| formula | symmetry | case | method | remark | result |
|---|---|---|---|---|---|
| the aqueous cleavage of the Si-Ge bond of Si(GeH3)3-GeH3 (a cluster model of SiGe) by OH⁻ with N(CH3)4⁺ | - | 3 further explicit waters, etchant at 1 mol/L, its parts already together, associative path | ωB97M-V/SMD//B3LYP-D4 | this method missed its lab check | electronic energy of the pre-reaction complex with respect to the separated reactants -32.0 kJ mol⁻¹; electronic energy of the first transition state (Si-O bond formation) relative to the separated reactants -23.0 kJ mol⁻¹; electronic energy of the first intermediate (adduct) relative to the separated reactants -38.6 kJ mol⁻¹; electronic energy of the post-cleavage intermediate Int2 (new ligand on the central atom) relative to the separated-reactant asymptote -39.1 kJ mol⁻¹; electronic energy of the third transition state (hydrogen transfer) with respect to the separated reactants -20.5 kJ mol⁻¹; electronic energy of the product complex relative to the isolated reactants -100.4 kJ mol⁻¹ |
| an O vacancy near the interface of amorphous Al2O3 on ZnO(11-20) | - | 4.2 Å into the amorphous Al2O3 from interface 2, at a site bonded to 3 Al | TASK | one site in one model; shallow levels aren't counted; a lower structure may be missing | charge state with the lowest formation energy at every Fermi level in the ZnO gap 2 e |
| amorphous indium-zinc oxide (1:2 In:Zn) | - | O atom (bonded to 2 In and 2 Zn; to 2 In and 1 Zn without the defect; 3.03 Å from the defect) at an O vacancy (charge +2; the missing O was bonded to 2 In and 2 Zn; nearest metals Zn at 1.9 Å, In at 1.9 Å, Zn at 2.0 Å, In at 2.5 Å and Zn at 3.0 Å) | HSE06 on r2SCAN geometries | such values missed their lab check; a learned potential made the glass | ¹⁷O quadrupolar coupling constant C_Q -3.27 MHz |
| monoclinic HfO₂ | - | S-Ba pair (S_{O}–Ba_{Hf}), most stable geometry for each charge state | hybrid DFT (HSE06) | not checked against measurements | lowest eigenvalue of the elastic dipole tensor in charge state +2, with the Fermi level at the VBM (positive for lattice expansion) 19.9 eV; middle eigenvalue of the elastic dipole tensor, charge state +2, E_F at the valence band maximum (positive for lattice expansion) 28.9 eV; largest principal value of the elastic dipole tensor in charge state +2 with the Fermi level at the VBM (positive for lattice expansion) 37.8 eV |
| non-crystalline In–Ga–Zn oxide with [In]:[Ga]:[Zn] = 10:1:1 | - | Ga atom (bonded to 4 O; 2.84 Å from the defect) at an O vacancy holding one H (charge +1; as H on metal; the missing O was bonded to 2 In and 1 Ga; nearest metals In at 1.8 Å, In at 2.2 Å, Ga at 2.8 Å, In at 3.2 Å and In at 3.6 Å) | DFT (r2SCAN) | not checked against measurements; a learned potential made the glass; without the cell's charged background, about 0.2 eV higher per unit of positive charge; with the core hole its sign may differ | Ga 1s XPS binding energy shift (initial-state approximation) referenced to the mean of all Ga sites in the defect-free film 0.33 eV; initial-state Ga 1s core-level binding energy shift relative to the same atom in the defect-free structure 0.29 eV |
| Ga vacancy near the HfO₂/GaN(0001) interface | - | d = 3.5 Å from interface 1 into GaN, (0001) Ga-face of GaN abutting HfO₂, NN: 4 N | hybrid DFT (HSE06) | one site in one model; the defect moves or rebonds away from this site; includes a wider rearrangement of the stack; not converged with the cell's size; an unsure charge correction; this method missed its lab check | trap energy E_T − E_V for the +4/+3 transition, with respect to the GaN valence band 0.24 eV; energy from the +4/+3 defect transition level up to the GaN CBM 2.97 eV; Fermi level above the amorphous HfO₂ VBM at which charge states +4 and +3 have equal formation energy 1.33 eV; (+4/+3) charge transition level below the CBM of amorphous HfO₂ 4.23 eV |
| low quartz (SiO₂) | - | vacancy-P pair (v_{Si}–P_{Si}), overall spin moment 1 μB when the defect charge is 0, 0 μB when it is -1, metastable arrangement when it is 0 | hybrid DFT (HSE06) | such values missed their lab check | energy released on relaxing charge state 0 from the equilibrium geometry of charge state -1 to its own 1.07 eV; Huang–Rhys factor in charge state 0, starting from the geometry of charge state -1 18; accepting-mode phonon energy ħΩ for charge state 0, along the 0/-1 configuration coordinate 48 meV; energy released on relaxing charge state -1 from the equilibrium geometry of charge state 0 to its own 1.86 eV; Huang–Rhys factor in charge state -1, starting from the geometry of charge state 0 29; accepting-mode phonon energy ħΩ for charge state -1, along the 0/-1 configuration coordinate 58 meV |
| rutile-phase GeO₂ (space group P42/mnm) with 6.25% of the Ge atoms replaced by Hf (2.2×10²¹ cm⁻³) | - | periodic charge-neutral doping, pristine r2SCAN lattice constants, SOC not included | TASK on r2SCAN geometries | not checked against measurements | avg. energy of the Hf d level in the CB (vs. VBM) 6.62 eV; E_bottom(Hf d level in CB) − E_V 5.51 eV; upper limit of the conduction-band Hf d level above the valence band maximum (VBM) 7.78 eV; filling factor of the Hf d level inside the conduction band (CB) 0.0 %; Hf contribution to the Hf d-derived level in the conduction band 51 % |
| H_i defect in amorphous In-Ta oxide, cation ratio In:Ta = 5:1 | - | averaged over sites | HSE06 (relaxed in HSE06) | a learned potential made the glass; not checked against measurements; in r2SCAN it would probably ionise first at most sites | min. hopping barrier (single hop), H moving among metals, charge state -1 1.00 eV |
| the aqueous cleavage of the Si-Si bond of Si(OH)3-Si(GeH3)3 (a cluster model of SiGe) by OH⁻ | - | 3 further explicit waters, etchant at 1 mol/L, associative path | ωB97M-V/SMD//B3LYP-D4 | this method missed its lab check | electronic energy of the product complex relative to the isolated reactants -179.0 kJ mol⁻¹ |
| gaseous Mo(iPrCp)H2 | - | name: dihydrido(isopropylcyclopentadienyl)molybdenum | G0W0@ωB97X-D3(BJ)//ωB97X-D3(BJ) | not checked against measurements | binding energy of occupied level 1 counted down from the HOMO, degenerate levels counted once 7.6 eV; binding energy of occupied level 2 counted down from the HOMO, degenerate levels counted once 8.0 eV; binding energy of occupied level 3 counted down from the HOMO, degenerate levels counted once 8.5 eV; binding energy of occupied level 4 counted down from the HOMO, degenerate levels counted once 8.9 eV; binding energy of occupied level 5 counted down from the HOMO, degenerate levels counted once 9.3 eV; binding energy of occupied level 6 counted down from the HOMO, degenerate levels counted once 9.4 eV |
| monoclinic ZrO₂ | P2₁/c | Ta-La pair (Ta_{Zr}–La_{Zr}), charge -1, spin 1/2, about C1 symmetry, nucleus: Zr with 7 O at 2.05 to 2.27 Å, 3.41 Å from the atom with the most spin | PBEsol on HSE06 geometries | hardly checked against measurements for such a metal; the isotropic part lacks core polarization | b(⁹¹Zr) (axial hf coupling, A∥ = a + 2b) 0.74 MHz |
| anatase TiO2 (I41/amd) with Ce on 6.25% of the Ti sites (1.8×10²¹ cm⁻³) | - | periodic array of neutral dopants, at the undoped r2SCAN lattice, no spin-orbit coupling | TASK on r2SCAN geometries | not checked against measurements | mean energy of the Ce f level in the conduction band (above the valence band edge) 3.47 eV; bottom of the Ce f level in the conduction band (above the valence band edge) 3.13 eV; top of the Ce f level in the conduction band (above the valence band edge) 3.75 eV; filling of the Ce f level in the conduction band 0.0 %; share on Ce of the Ce f level in the conduction band 83 % |
| monolayer WS2 under 3% of biaxial tension | - | - | r2SCAN+rVV10 | a thin slab's edges, which may be those of its other face | valence band maximum relative to the vacuum level -5.75 eV; conduction band minimum relative to the vacuum level -4.52 eV |
| (Mg, Si)-codoped w-AlN with Mg on 16.7% and Si on 16.7% of cation sites | - | (0001) film under -2% biaxial strain, one quasirandom Al₃₂Mg₈Si₈N₄₈ supercell, lowest of the unconstrained polarization-reversal paths found, 48 f.u. reversed | DFT-PBEsol | not checked against measurements | energy barrier for polarization reversal 87.5 meV per formula unit |
| β-Si₃N₄(0001) (NH₂: 6.0 nm⁻², NH: 6.0 nm⁻²) | - | etch step (*N)2(*NH)TiF + HF(g) + H2O(g) → (*N)2TiF2···*NH2 + H2O(g) (HF adding across the Ti-N back bond (to *NH), with H2O as the proton's relay; Ti in place of the reacting Si atom), A_cell = 1.50 nm² | rev-vdW-DF2//r2SCAN+rVV10 | not checked against measurements | simultaneous adsorption energy of both reactant molecules (below zero when bound) -1.39 eV |
| amorphous InGaZnO4 of low density (5.53 g/cm³) | - | Zn atom (bonded to 4 O; 3.95 Å from the defect) at interstitial H (charge +1; as a hydroxyl; nearest metals Ga at 2.3 Å, Zn at 2.3 Å, Zn at 2.7 Å, Ga at 2.8 Å and In at 3.0 Å) | HSE06 on r2SCAN geometries | such values missed their lab check; a learned potential made the glass | ⁶⁷Zn NMR quadrupolar coupling parameter C_Q -20.9 MHz |
| Ga₂O₃ in the amorphous phase | - | O atom (bonded to 3 Ga; 3.24 Å from the defect) at an O vacancy (charge 0; the missing O was bonded to 3 Ga; nearest metals Ga at 1.4 Å, Ga at 1.5 Å, Ga at 2.3 Å, Ga at 3.3 Å and Ga at 3.3 Å) | DFT (r2SCAN) | not checked against measurements; a learned potential made the glass; with the core hole its sign may differ | O 1s XPS binding energy shift (initial-state approximation) referenced to the mean of all O sites in the defect-free film -0.16 eV; initial-state O 1s core-level binding energy shift relative to the same atom in the defect-free structure 0.00 eV |
| gaseous VCp(OH) | - | name: (cyclopentadienyl)(hydroxo)vanadium | binary-encounter-Bethe (BEB) theory on Hartree-Fock orbitals with an ωB97M-V threshold | not checked against measurements | total electron-impact ionization cross section at 8 eV 0.0574 Å²; total electron-impact ionization cross section at 10 eV 0.439 Å²; total electron-impact ionization cross section at 12 eV 1.26 Å²; total electron-impact ionization cross section at 15 eV 2.78 Å²; total electron-impact ionization cross section at 20 eV 5.97 Å²; total electron-impact ionization cross section at 30 eV 10.8 Å² |
| zinc-blende BAs | - | Ge replacing B (Ge_{B}), total magnetization (μB): 0 for q = +1, 1 for q = 0 | HSE06 + one-dimensional multiphonon theory | other routes probably dominate; such values missed their lab check badly, and real capture can be far faster | σ_n (direct multiphonon, 300 K, q = +1) 9.9e-15 cm²; σ_n (direct multiphonon, 150 K, q = +1) 2.2e-14 cm²; σ_n (direct multiphonon, 450 K, q = +1) 6e-15 cm²; electron trapping coefficient at 300 K via direct multiphonon emission, trap charge state +1 prior to capture 2e-07 cm³/s; E_a of the electron capture cross section around 300 K, defect initially in charge state +1 -0.03 eV |
| h-BN | - | Be-B pair (Be_{B}–B_{N}), at the measured lattice, charge +3, atom: B with 3 N at 1.50 to 1.54 Å and 1 Be at 2.00 Å, part of the defect | HSE06 ΔSCF on r2SCAN geometries | such values missed their lab check, which had only other elements | B 1s XPS chemical shift relative to the defect-free host 4.92 eV |
| amorphous indium-zinc oxide (2:1 In:Zn) | - | Zn atom (bonded to 4 O; 3.88 Å from the defect) at interstitial H (charge +1; as a hydroxyl; nearest metals In at 2.6 Å, In at 2.7 Å, In at 3.0 Å, In at 3.1 Å and In at 3.1 Å) | DFT (r2SCAN) | such values missed their lab check; a learned potential made the glass; includes a lasting rearrangement of the glass | ⁶⁷Zn NMR quadrupolar coupling parameter C_Q -19.4 MHz; asymmetry parameter η of the electric field gradient tensor 0.72 |
| ordered In₀.₂₅Al₀.₇₅As | P4̄3m | C replacing As (C_{As}), chemically ordered alloy | DFT (r2SCAN) | - | Bader charge of the C atom in charge state -1 -2.55 e |
| Ta | Im3̄m | random distribution of Sb on the Ta sublattice, 12.0 defects per 100 lattice sites, static lattice, directionally averaged | LDA + Kubo-Greenwood on PBEsol geometries | - | ρ_res 82.0 μΩ·cm; ratio of residual resistivity ρ_0 to defect content 6.8 μΩ cm per % of sites |